(110)-oriented Ni3FeS4 surface in P-43m; DFT (r2SCAN); work function φ: 5.5 eV
BaCu2Ge in Pmmn, (012) surface; DFT (r2SCAN); work function φ: 3.2 eV
MoPt2-type VPt2 in Immm, (015) surface; DFT (r2SCAN); work function φ: 4.9 eV
(001)-oriented Hf5BN4 surface in I4/m; DFT (r2SCAN); work function φ: 2.6 eV